1. MoB6O12 [R-3], face: (0 2 1): DFT-r2SCAN surface energy γ of the (021) face with its energetically favored termination 0.30 J/m²